DFT results

Compound, Space group, Functional, Optical absorption per unit volume of a small spherical particle in water between 400 and 700 nm [μm²/μm³], Optical absorption per unit volume of a small spherical particle in water between 700 and 1350 nm [μm²/μm³]
Ni3Bi2, Ibam, r²SCAN, 17, 6.2
Ca2BiPdO6, P21/c, r²SCAN, 13, 6.9